DFT results

When La dopant on the Hf site at the 180° (100) domain wall in orthorhombic Pca2_1 HfO2 (tetragonal mode preserved across the wall, polar layers in registry, charge state -1, defect at (0, 0, 0) in the nonpolar parent cell, one defect per 51 Å² of wall) is calculated with PBEsol on r2SCAN+rVV10 geometries (remark: not checked against measurements; uncorrected for its images' field, which can attract the wall), the size of its energy difference between the two domains is 0.007 eV.
When Si dopant on the Hf site at the 180° (010) domain wall in orthorhombic Pca2_1 Hf0.5Zr0.5O2 (with the tetragonal pattern kept and the polar layers in register, cations ordered in planes that alternate along c, at -2% biaxial strain across the polar axis, charge 0, defect at (0, 0, 0) of the non-polar parent's cell, one defect per 53 Å² of wall) is calculated with HSE06 on r2SCAN+rVV10 geometries (remark: not checked against measurements), the size of its energy difference between the two domains is 0.005 eV.
We ran HSE06 on r2SCAN+rVV10 geometries on an interstitial O at the 180° domain wall on (010) in polar orthorhombic (Pca21) HfO2 (with the tetragonal pattern kept and the polar layers in register, charge -2, defect at (0, 0, 0.5) of the non-polar parent's cell, one defect per 53 Å² of wall) (remark: not checked against measurements; the defect partly reverses its neighbours; the defect changes its form as the wall passes; uncorrected for its images' field, which can attract the wall) and found that its size of its energy difference between the two domains is 0.000 eV.
When Si in place of Hf at the 180° domain wall on (110) in polar orthorhombic (Pca21) HfO2 (with the tetragonal pattern reversed and the polar layers in register, charge 0, defect at (0, 0, 0) of the non-polar parent's cell, one defect per 73 Å² of wall) is calculated with PBEsol on r2SCAN+rVV10 geometries (remark: not checked against measurements), the size of its energy difference between the two domains is 0.001 eV.
When Al in place of Hf paired with a vacancy of O at the 180° domain wall on (100) in polar orthorhombic (Pca21) Hf0.5Zr0.5O2 (with the tetragonal pattern reversed and the polar layers in register, cations ordered in planes that alternate along c, charge +1, defect at (0, 0, 0) and (0.25, -0.25, 0.25) of the non-polar parent's cell, 3-fold O site, one defect per 51 Å² of wall) is calculated with LDA on r2SCAN+rVV10 geometries (remark: not checked against measurements; the defect changes its form as the wall passes; uncorrected for its images' field, which can attract the wall), the size of its energy difference between the two domains is 0.013 eV.
When N in place of O at the 180° domain wall on (100) in polar orthorhombic (Pca21) Hf0.5Zr0.5O2 (with the tetragonal pattern reversed and the polar layers in register, cations ordered in planes that alternate along c, charge -1, defect at (0.25, 0.25, 0.25) of the non-polar parent's cell, 4-fold O site, one defect per 51 Å² of wall) is calculated with LDA on r2SCAN+rVV10 geometries (remark: not checked against measurements; uncorrected for its images' field, which can attract the wall), the size of its energy difference between the two domains is 0.005 eV.
We ran HSE06 on r2SCAN+rVV10 geometries on Y substituting for Hf paired with an O vacancy at the 180° domain wall on (100) in polar orthorhombic (Pca2₁) Hf0.5Zr0.5O2 (tetragonal distortion pattern reversed, polar layers aligned, cation layers alternating along c, charge state +1, defect pair at (0, 0, 0) and (0.25, -0.25, -0.25) in the nonpolar parent cell, 3-fold coordinated O site, wall area 51 Å² per pair) (remark: not checked against measurements; the defect changes its form as the wall passes; uncorrected for its images' field, which can attract the wall) and found that its size of its energy difference between the two domains is 0.131 eV.
We ran LDA on r2SCAN+rVV10 geometries on Al substituting for Hf paired with an O vacancy at the 180° domain wall on (010) in polar orthorhombic (Pca2₁) HfO2 (no sign change of the tetragonal order parameter at the wall, polar sheets in register, charge +1 defect at (x, y, z) = (0, 0, 0) and (0.25, -0.25, 0.25) of the nonpolar parent cell, 3-fold O site, one such defect every 53 Å² of wall) (remark: not checked against measurements; the defect partly reverses its neighbours; uncorrected for its images' field, which can attract the wall) and found that its size of its energy difference between the two domains is 0.740 eV.